Computed values

We ran HISS on an undercoordinated C atom with three Si neighbours near the interface of 4H-SiC/SiO2 on the polar faces of the 4H-SiC (0.8 Å into the 4H-SiC from interface 2, the C face, (000-1), of 4H-SiC against SiO2, total charge 0, reaction: C-H → bare C + H on a nearby anion) (remark: one path at one site in one model; the same calculation in HSE06 missed its lab check) and found that its forward activation energy is 2.76 eV.
We ran RPBE on an As dangling bond (backed by one As, one Ga and one In) near the interface of Al2O3 on As-terminated In0.5Ga0.5As(001) (1.3 Å into the In0.5Ga0.5As from interface 1, the upper As-terminated (001) face of In0.5Ga0.5As against Al2O3, total charge 0, reaction: As-H + NH3 → As-NH2 + H2) (remark: one path at one site in one model; may include a change elsewhere in the stack; not checked against measurements) and found that its forward activation energy is 1.78 eV, its E_TS − E_FS is 0.89 eV and its energy change of the reaction (products minus reactants) is 0.89 eV.
We ran r2SCAN+rVV10 on a Si dangling bond (backed by three O) near the interface of SiO2 on Si0.5Ge0.5(001) strained to Si (3.6 Å into the amorphous SiO2 from interface 2, total charge 0, reaction: Si• + H2S → Si-SH + H) (remark: one path at one site in one model; an end point may not be fully relaxed; not checked against measurements) and found that its forward activation energy is 0.15 eV, its E_TS − E_FS is 0.05 eV and its energy change of the reaction (products minus reactants) is 0.11 eV.
When an O₂Si≡Si• centre near the SiO2/Si(111) interface (1.4 Å into the amorphous SiO2 from interface 1, total charge 0, reaction: Si• + HCl → Si-Cl + H) is calculated with RPBE (remark: one path at one site in one model; the released atom ends up bonded, not free; the start was held apart, and is no minimum; more than one step, with one saddle converged; the path dips below its start; not checked against measurements), the forward activation energy is 0.18 eV.
When an O vacancy near the interface of orthorhombic Hf0.5Zr0.5O2(100) on amorphous SiO2 (1.8 Å into the amorphous SiO2 from interface 1, total charge 0, reaction: Si-Si + HF → Si-F + H-Si) is calculated with hybrid DFT (HSE06) (remark: one path at one site in one model; an end point may not be fully relaxed; may include a change elsewhere in the stack; not checked against measurements), the forward activation energy is 1.73 eV.
When a Si dangling bond (backed by three Si, a centre of the Pb family) near the interface of SiO2 on Si0.75Ge0.25(110) strained to Si (0.7 Å into the Si0.75Ge0.25 from interface 2, total charge -1, reaction: Si-H + H in a bond of the channel → bare Si + H2) is calculated with hybrid DFT (HSE06) (remark: one path at one site in one model; the bonds that change differ from those named; a higher saddle may be missing; a lower spin state wasn't relaxed; this method missed its lab check), the forward activation energy is 1.01 eV and the E_TS − E_FS is 1.15 eV.